Computed values

* intermetallic CoNiCu2 (Pmmm, No. 47): PBEsol net magnetization 0.51 Bohr magnetons per atom
* Co (Fm-3m, No. 225): PBE net magnetization 1.63 Bohr magnetons per atom; vs measured: saturation moment per atom = 1.7 μB (fcc, approximate value)
* CaCo2As2 (I4/mmm), (101) surface, 3.7 Å film: LDA net magnetization 0.00 Bohr magnetons per atom
* Fe2NiNO (I4mm), (110) surface, 7.9 Å film: LDA net magnetization 1.41 Bohr magnetons per atom
* MnGa, (110) film, about 9 Å thick ({100} on the underlying cubic axes), with Pt for the outermost Ga: LDA net magnetization 1.43 Bohr magnetons per atom
* niobium titanium oxide NbTiO4 (P4/mmm, No. 123): PBE net magnetization 0.05 Bohr magnetons per atom
* intermetallic Fe4Ni (C2/m, No. 12): PBE net magnetization 2.17 Bohr magnetons per atom; vs measured: Fe0.8Ni0.2 (alloy): saturation moment per atom = 2.22 μB
* gadolinium lanthanum oxide GdLaO3 (P3m1, No. 156): PBEsol net magnetization 1.40 Bohr magnetons per atom